Q: What does r²SCAN+rVV10 give for the reaction LaCp3 → C15H14La* + H* (by C-H scission, with the H going to the surface's N; LaCp3 = tris(cyclopentadienyl)lanthanum) on clean TiN(100) surface (cell footprint 1.16 nm²) (remark: not checked against measurements)?
A: The reaction energy (from the separated reactants to the adsorbed products) is -0.58 eV.